First-principles data

r²SCAN+rVV10 run on CsRb2TlSe2 (Pmn21, no. 31) finished: ΔEf = -1.09 eV per atom
r²SCAN run on YMnAs2 (P21/m, no. 11) finished: ΔEf = -0.99 eV per atom
r²SCAN+rVV10 run on CuGaTe2 (Pna21, no. 33) finished: ΔEf = -0.31 eV per atom [observed: CuGaTe2 (I-42d): formation enthalpy = -168.2 kJ/mol]
r²SCAN+rVV10 run on SrBi2 (P21/m, no. 11) finished: ΔEf = -0.73 eV per atom
r²SCAN run on GeReO4 (I41md, no. 109) finished: ΔEf = -1.61 eV per atom
r²SCAN run on ScW3Re2B4 (P42/mmc, no. 131) finished: ΔEf = -0.41 eV per atom
r²SCAN run on CaMn2Si2C (P4/mmm, no. 123) finished: ΔEf = -0.27 eV per atom
r²SCAN+U run on Ca2CrOsO6 (R-3, no. 148) finished: ΔEf = -2.46 eV per atom
GGA-PBE run on ScCuSn (F-43m, no. 216), non-spin-polarized finished: ΔEf = -0.55 eV per atom
r²SCANh run on ordered Rb0.5K0.5NbO3 (R3m, no. 160) finished: ΔEf = -2.74 eV per atom
r²SCAN+U+rVV10 run on NiMnO2(OH)2 (Pm, no. 6) finished: ΔEf = -1.41 eV per atom
GGA-PBE run on Li8MgAs (P63mc) finished: ΔEf = -0.25 eV per atom
GGA-PBE run on YCo3Rh2 (P6/mmm, no. 191) finished: ΔEf = -0.17 eV per atom
r²SCAN run on CaIn2As2 (P63/mmc, no. 194) finished: ΔEf = -0.78 eV per atom
r²SCAN+rVV10 run on Hg3Te2Cl2 (I213, no. 199) finished: ΔEf = -0.55 eV per atom
r²SCAN run on Mn4Co7Si6 (Im-3m) finished: ΔEf = -0.35 eV per atom